Computed values

Formula, Symmetry, Method, ΔEf [eV/atom]
strontium selenide SrSe2, C2/c, r²SCAN+rVV10, -1.56
Fe2NbGa, P4/mmm, r²SCAN, -0.10
sodium thallium tin selenide NaTlSn2Se4, P2/m, r²SCAN+rVV10, -0.62
lithiowodginite (LiO8Ta3), -, r²SCAN, -3.04
CrMn2C, P21/m, r²SCAN, 0.09
Y3NiSn5 intermetallic, P-62m, r²SCAN, -0.56
Ba2AuZn3Ga4, P-4m2, r²SCAN, -0.42
NbO24P6V3, P1, r²SCAN+U, -2.51
La3NiSn7 intermetallic, Amm2, r²SCAN, -0.66
Cu5Zn4In intermetallic, P4/mmm, r²SCAN, -0.07
cesium thulium cadmium bromide CsTmCdBr6, P312, r²SCAN+rVV10, -1.75
barium iron sulfide Ba2FeS3, Pnma, r²SCAN+rVV10, -1.83
MnCo8 intermetallic, I4/mmm, r²SCAN, -0.01
cobalt manganese scandium oxide CoMnSc2O6, P21/c, r²SCAN+U, -2.78
CsRb6KO, P1, r²SCAN, -0.36
PdPt5 intermetallic, Cmmm, r²SCAN, 0.00